First-principles data

| formula | space group | case | method | remark | result | experiment |
|---|---|---|---|---|---|---|
| AlAs$_4$Ga$_3$ | #160 | substitutional lead on the aluminum site (site 2 of 2), 1 out of 6 | LDA | doubtful | calculated largest E$_g$ near the Fermi energy 0.267 eV | Ga0.75Al0.25As (alloy, F-43m): band gap = 1.81 eV (film, 300 K, direct, reflectivity) |
| Ba2LaTaO6 | R-3 | Hf substituting for Ba, 12.5% Hf | r²SCAN+SOC | - | calculated largest E$_g$ near the Fermi energy 3.574 eV; calculated occupied-unoccupied gap 0.537 eV | - |
| AlO$_6$Sc$_3$ | #12 | neutral oxygen vacancy (3-fold site), 40-atom host supercell | PBEsol | - | calculated largest E$_g$ near the Fermi energy 2.695 eV; calculated occupied-unoccupied gap 0.641 eV | - |
| Ca$_2$O$_4$Pt | #55 | neutral oxygen vacancy (next to 4 Ca and 1 Pt), 28-atom host supercell | r²SCAN | - | calculated largest E$_g$ near the Fermi energy 1.250 eV; calculated occupied-unoccupied gap 1.250 eV | - |
| TeSe3O | P1 | - | HSE06 | - | calculated largest E$_g$ near the Fermi energy 1.889 eV; calculated occupied-unoccupied gap 1.889 eV | - |
| InGaAl2N4 | P3m1 | neutral N vacancy (site 5 of 8), 48-atom cell | r²SCAN+rVV10 | - | calculated largest E$_g$ near the Fermi energy 1.478 eV; calculated occupied-unoccupied gap 0.000 eV | - |
| HC$_2$N$_3$ | #36 | - | vdW-DF2 | - | calculated largest E$_g$ near the Fermi energy 4.643 eV; calculated occupied-unoccupied gap 4.643 eV | - |
| AgHS | #12 | - | HSE06 | - | calculated largest E$_g$ near the Fermi energy 1.645 eV; calculated occupied-unoccupied gap 1.645 eV | - |